Computed values

Q: What does r²SCAN+rVV10 give for polar orthorhombic ZrO₂ (space group 29) with cation-site Ca at 3.12% and compensating O vacancies on 1.56% of the O sublattice ((111) film, -1% biaxial strain, Zr₃₁CaO₆₃ SQS cell, single domain, axis 1 = long axis, axis 3 ∥ P (fluorite reference)) (remark: not checked against measurements)?
A: The clamped-film piezoelectric coefficient d33,f along the film normal is -3.23 pm/V.

Task: estimate the r²SCAN ΔSCF on r²SCAN+rVV10 geometries result for an F atom (bonded to W; one of 6 alike) of intact adsorbed WF6 on Al₂O₃ (amorphous, 7.2 surface OH per nm²) (θ = 0.90 nm⁻²) (remark: not checked against measurements; one small patch, and a learned potential made the glass; the surface is metastable, as it has a lower form; a bond of the surface opens; less sure, as electrons probably drifted into a level that the hole pulls down).
Answer: F 1s binding energy shift relative to F bonded to W in gas-phase WF₆ -2.46 eV and F 1s final-state shift (screening part only) vs. W-bonded F in WF₆(g) -1.04 eV

Q: What does HSE06 ΔSCF on r²SCAN+rVV10 geometries give for a C atom (in C9H17N2O3Zr; bonded to 3 H and N; one of 4 alike) of the adsorbed product of the step O-Zr(C5H5)(NMe2)2* + O3 → O-Zr(NMe2)2(C5H5O3)* (earlier: ZrCp(NMe2)3 binds at O-H and loses NMe2 as HNMe2) on hydroxylated monoclinic ZrO₂(-111) surface (4.5 bridging OH/nm²) (θ = 0.75 nm⁻²) (remark: not checked against measurements; the product may have lower forms)?
A: The shift in C 1s binding energy from that of C bonded to 3 H and N in tris(dimethylamido)cyclopentadienylzirconium vapour is -0.86 eV.

Q: What does harmonic transition-state theory on r²SCAN+rVV10//rev-vdW-DF2 give for CH₂CNH(ads) → CHCNH(ads) + H(ads) on the Rh(111) surface (remark: the same calculation in rev-vdW-DF2 missed its lab check on barriers; the slab's lower magnetic state isn't used)?
A: The log₁₀ of the forward rate constant kf (s⁻¹) at 200 °C is 7.0, the log₁₀ of the forward rate constant kf (s⁻¹) at 300 °C is 8.1, the log₁₀ of the forward rate constant kf (s⁻¹) at 400 °C is 8.9, the lg(k_rev/s⁻¹) at 300 °C, site-normalised, unit coverages is 7.6 and the common logarithm of the reaction probability per molecule striking the surface from the gas at 300 °C is 0.0.

Q: What does r²SCAN give for the Mnᵢ defect in Ti₂N in P4₂/mnm?
A: The μ(Mn) is 0.93 Bohr magnetons, the defect relaxation volume is 9.9 Å^3, the closest Mn-Ti contact is 2.05 Å and the closest Mn-N contact is 2.10 Å.

Q: What does DD-RSH-CAM give for the Cu_{Hf} defect in polar orthorhombic HfO₂ in Pca2₁ (remark: this charge state isn't settled)?
A: The minimum Cu–O interatomic distance in charge state +5 is 1.76 Å and the off-center displacement of Cu (charge state +5) is 1.08 Å.

Task: estimate the rev-vdW-DF2 with HSE06 band edges result for the Tiᵢ defect in BN in F-43m (atoms exchanged with reservoirs of the pure elements) (remark: a lower state may be missing; an unsure finite-size correction; not checked against measurements).
Answer: formation energy for EF in the middle of the band gap 15.17 eV and stable charge state q at midgap EF 2 e

Q: What does ωB97M-V//ωB97X-D3(BJ) give for gaseous Ru(CO)3(thf) (name: tricarbonyl(tetrahydrofuran)ruthenium)?
A: The ruthenium 4d content of the orbital containing the added electron in the relaxed negative ion is 38 %, the carbon 2p content of the orbital containing the added electron in the relaxed negative ion is 27 %, the carbon 2s content of the orbital containing the added electron in the relaxed negative ion is 12 %, the oxygen 2p content of the orbital containing the added electron in the relaxed negative ion is 12 %, the contribution from outside the free atoms' occupied shells to the extra electron's orbital in the optimised anion is 9 % and the rms radius of the anion orbital holding the extra electron after geometry relaxation is 1.9 Å.

Q: What does transition-state theory on r²SCAN+rVV10 give for tricarbonyl(1,3-cyclohexadiene)ruthenium adsorbed on a full inhibitor layer of butylphosphonic acid (bound by BuPO3H2 → PC4H10O3* + ½ H2; 5.7 per nm²), less one molecule per cell, on bare (0001) face of ruthenium (1.57 nm² supercell, gas pressure 10 Pa) (remark: not checked against measurements; the reference layer relaxed to a lower form; with estimated vibrations)?
A: The log10 of the equilibrium site occupancy (fraction of sites) by the intact molecule at 250 °C, neglecting reactions is -9.5.

Task: estimate the PBEsol on r²SCAN+rVV10 geometries result for a vacuum-separated Hf₀.₅Zr₀.₅O₂ (001) slab containing 6 cation planes and constructed from the antipolar orthorhombic structure (space group Pbca) (indexed using lattice parameters 10.0, 5.2 and 5.1 Å, alternating planes of hafnium and zirconium, uptake of 5 H₂O per 53 Å² cell on each face) (remark: the same calculation in r2SCAN+rVV10 missed its lab check).
Answer: surface formation energy (mean of both faces, relative to the crystal and free H2O at 0 K) -0.49 J m⁻² and energy of adsorption on the initially bare film, per H₂O (negative when energetically favoured) -1.479 eV

Q: What does r²SCAN+rVV10 give for the etch step (*Si)GeH2(OH) → *Si(OH) + GeH2(g) (GeH2 leaving) on hydrogen-terminated silicon (111) with one Si-H bond per top-layer atom (in-plane cell area of 1.15 nm²)?
A: The shift in the out-of-plane dipole per cell relative to the pre-step surface (positive toward vacuum, after reaction and loss of any volatile product) is 0.21 e Å.

Q: What does r²SCAN+rVV10 on rescaled r²SCAN geometries give for the Pᵢ defect in NiSi in Pnma (most stable site, P takes a site of Ni and pushes that atom out, P next to 3 Ni and 4 Si, host Ni displaced off the lattice sites, P taken from P2 gas) (remark: not checked against measurements)?
A: The dissolution energy neglecting zero-point vibrations is 1.66 eV and the heat of solution with the ZPE correction calculated in r2SCAN is 1.70 eV.

Q: What does PBE0-D3(BJ)//ωB97X-D3(BJ) give for gaseous TiH4 (name: titanium tetrahydride) (remark: not checked against measurements)?
A: The IE_v is 11.07 eV, the adiabatic ionization potential with rearrangement of the cation is 7.21 eV, the EA_v is 1.32 eV, the adiabatic electron affinity (EA_a) is 1.72 eV and the vertical electron detachment energy of the anion is 1.91 eV.

Task: estimate the TASK on r²SCAN geometries result for heavily antimony-doped 3C-SiC (F-43m, doping concentration 1.5×10²¹ cm⁻³, 3.12% Si-site substitution) (periodically repeated neutral dopants, lattice constants fixed at the undoped r2SCAN values, no SOC) (remark: not checked against measurements).
Answer: penetration of the Fermi level into the rigid conduction band of the undoped host filled with as many electrons 0.688 eV and DOS at the Fermi level in the rigid-band approximation (undoped host, same electron density) 3.7e+21 per eV per cm³

Q: What does r²SCAN+rVV10//rev-vdW-DF2 give for the reaction SiClOH* → OH* + SiCl* on Si-terminated tetragonal WSi2(112) (remark: not checked against measurements)?
A: The reaction energy E_rxn, non-interacting separate adsorbates is -0.20 eV.

Task: estimate the r²SCAN ΔSCF result for the Sn_{Zn}-Sn_{Zn} associate in wurtzite ZnO in P6₃mc (charge +2, atom: O with 1 Sn at 2.02 Å and 3 Zn at 2.06 to 2.07 Å, 2.0 Å from the defect) (remark: such values missed their lab check).
Answer: O 1s binding energy shift with respect to the pristine bulk 1.39 eV, initial-state O 1s binding-energy shift with respect to the pristine crystal 1.58 eV and final-state relaxation contribution to the O 1s BE shift from the perfect-lattice value -0.19 eV

Q: What does scalar-relativistic ωB97M-V give for a pair of neutral P and Ni atoms in vacuum (state: lowest found, energy reference: free atoms) (remark: not checked against measurements)?
A: The pair interaction energy at an interatomic distance of 0.2 Å is 8010.6 eV, the pair interaction energy at an interatomic distance of 0.25 Å is 5046.3 eV, the pair interaction energy at an interatomic distance of 0.3 Å is 3295.2 eV, the pair interaction energy at an interatomic distance of 0.35 Å is 2230.5 eV, the pair interaction energy at an interatomic distance of 0.4 Å is 1548.8 eV and the pair interaction energy at an interatomic distance of 0.45 Å is 1105.5 eV.

Q: What does r²SCAN give for grain-boundary Sn in bcc Mo, S3 (111)[1-10] symmetric tilt boundary (solute coverage of one atom per 0.69 nm²) (remark: not checked against measurements)?
A: The E_seg^FS (substitutional site in bulk Mo → as-cleaved surface site, negative = bound) is -2.44 eV.

Task: estimate the DD-PBE0 result for interstitial O in amorphous In-Ga-Zn oxide (In:Ga:Zn = 5:1:6) (at a site where it rests at charge 0 as a peroxide ion, with O bonded to Ga at 1.88 Å, In at 2.37 Å, and O bonded to Zn at 2.01 Å, Zn at 2.12 Å, In at 2.36 Å) (remark: a learned potential made the glass; not checked against measurements, and a related check on crystals missed; a single hole may be bound too weakly; one site in one model; includes a lasting rearrangement of the glass).
Answer: acceptor level (0/-) below Ec 1.38 eV, double acceptor level (-/2-) below Ec 1.12 eV, acceptor level (0/-) above Ev 1.53 eV and double acceptor level (-/2-) above Ev 1.79 eV

Task: estimate the GGA-PBEsol result for anatase TiO2 with 1 Ga for Ti and 1 interstitial H in 8 formula units (lowest arrangement found, stress-free, space group P1) (remark: not checked against measurements).
Answer: lowest Γ-point optical phonon frequency (25-atom cell, no LO-TO splitting) 71 cm^-1 and highest Γ-point optical phonon frequency (25-atom cell, without LO-TO splitting) 3292 cm^-1

Q: What does r²SCAN on r²SCAN+rVV10 geometries give for an N atom (bonded to 2 C and Ti; one of 2 alike) of intact adsorbed Ti(NMe2)4 on Ir(111) with one fcc-bound O atom per four top-layer Ir atoms (2×2 periodicity) (θ = 0.98 nm⁻²) (remark: partly dissociated, with a bond stretched by over 18%)?
A: The ground-state partial charge on N from Bader analysis is -1.23 e, the Bader charge on N in the core-hole state, including the charge of the hole is -1.18 e, the extra electrons in the adsorbate's Bader volumes with the core hole relative to the ground state (overestimate of charge transfer) is 0.66 and the spread of initial-state N 1s binding-energy shifts over like sites (maximum minus minimum) is 0.13 eV.

Q: What does r²SCAN give for an O atom (bonded to 2 In and 1 Zn; 2.83 Å from the defect) at an O vacancy holding one H (charge +1; as H on metal; the missing O was bonded to 2 In and 1 Ga; nearest metals In at 2.1 Å, In at 2.4 Å, Zn at 2.6 Å, Ga at 2.7 Å and Zn at 3.1 Å) in amorphous indium gallium zinc oxide with an atomic ratio of In:Ga:Zn = 2:1:1 (remark: not checked against measurements; a learned potential made the glass; without the cell's charged background, about 0.2 eV higher per unit of positive charge; with the core hole its sign may differ)?
A: The initial-state contribution to the O 1s binding energy shift from the average over O atoms in the defect-free film is -0.48 eV and the initial-state O 1s core-level binding energy shift relative to the same atom in the defect-free structure is 0.12 eV.

Task: estimate the scalar-relativistic r²SCAN result for an isolated pair of neutral F and W atoms (lowest electronic state found, classical scattering by the repulsive part of the potential, F striking W at rest, by laboratory energy) (remark: not checked against measurements).
Answer: nuclear stopping cross section at 110 eV 54.5 eV Å², nuclear stopping cross section at 331 eV 102 eV Å², nuclear stopping cross section at 1103 eV 182 eV Å² and nuclear stopping cross section at 3310 eV 270 eV Å²

Q: What does r²SCAN with HSE06 band edges give for the Se_{C} defect in C in Fd-3m (remark: an unsure finite-size correction)?
A: The zero-phonon energy for hole capture at a centre of charge +1 is 2.85 eV, the lattice relaxation energy for hole capture by the +1 charge state is 0.65 eV, the mean phonon energy ħω for hole capture at q = +1 is 93 meV, the lower bound to the Huang-Rhys S factor for hole capture at a centre in charge state +1 is 6.9, the crossing-point barrier for nonradiative multiphonon hole capture by the center in charge state +1 is 1.89 eV and the luminescence band width at 300 K for capture of a hole by the defect with charge +1 is 0.59 eV.